Dy2Ni2PbSb [#115], (100) surface, without spin polarization by DFT-r2SCAN -> surface energy σ 1.26 J/m²
LiScAl2 [P4/mmm] by r2SCAN+rVV10 -> modulus of rigidity (G) 41 GPa, tensile modulus 102 GPa
NaBa2Ge2 [#127] by DFT-r2SCAN -> bulk elastic modulus 25 GPa
PbSb [#194] by DFT-r2SCAN -> V/N 32.0 A^3/atom
Sc2TiO5 [#63] by DFT-r2SCAN -> ΔHf -3.66 eV atom⁻¹
La12TiV13O42 [#1] by DFT-r2SCAN -> bulk elastic modulus 187 GPa
YCI [#12] by r2SCAN+D4 -> ΔHf -1.06 eV atom⁻¹
NaMoO3 [#2] by DFT-r2SCAN -> ΔHf -2.11 eV atom⁻¹